formula	space group	case	theory	remark	result
diamond cubic silicon	-	bismuth-gold pair (Bi_Si–Au_Si)	HSE06 hybrid DFT	-	E(0/+1) - E_VBM 0.24 eV; E_CBM - E(0/+1) 0.90 eV; E(−1/0) - E_VBM 0.71 eV; E_CBM - E(−1/0) 0.43 eV
B4 zinc oxide	-	arsenic interstitial	HSE06 hybrid DFT	further charges may be stable	E(+1/+3) - E_VBM 2.03 eV; E_CBM - E(+1/+3) 0.50 eV; E(0/+1) - E_VBM 2.17 eV; E_CBM - E(0/+1) 0.36 eV
beta-silicon nitride	-	silicon-oxygen pair (Si_N–O_N)	PBE0	-	E(0/+2) - E_VBM 2.91 eV; E(−1/0) - E_VBM 4.33 eV; E(−2/−1) - E_VBM 4.73 eV
lutetium stannate (Lu2Sn2O7)	Fd-3m	vacant oxygen site, site 48f at 0.41 0.12 0.12	HSE06 hybrid DFT	further charges may be stable	E(0/+2) - E_VBM 2.51 eV; E_CBM - E(0/+2) 1.90 eV
tungsten trioxide (WO3)	P21/c	iron interstitial	HSE06 hybrid DFT	further charges may be stable	E(+3/+4) - E_VBM 0.19 eV; E_CBM - E(+3/+4) 2.87 eV; E(+2/+3) - E_VBM 2.10 eV; E_CBM - E(+2/+3) 0.96 eV; E(+1/+2) - E_VBM 2.44 eV; E_CBM - E(+1/+2) 0.62 eV
SrZr6O2F22	P63mc	vacant oxygen site, site 2b at 1/3 2/3 0.35	r²SCAN with HSE06 band edges	further charges may be stable; The perfect crystal gains by a distortion that a defect or a carrier set off in another calculation, so it is probably unstable at 0 K, and these numbers are for the undistorted form	E(0/+2) - E_VBM 5.59 eV; E_CBM - E(0/+2) 1.19 eV
wurtzite AlN	P63mc	Be on Al's site next to a vacancy of Al	PBE0	Be_Al–v_Al can rearrange into a lower defect	E(−1/0) - E_VBM 1.92 eV; E(−2/−1) - E_VBM 2.65 eV; E(−3/−2) - E_VBM 3.23 eV
HgZnS2	Cm	Zn on Hg's site, site 2a at 0 0 0	DD-RSH-CAM	further charges may be stable	E(0/+2) - E_VBM 0.05 eV; E_CBM - E(0/+2) 1.86 eV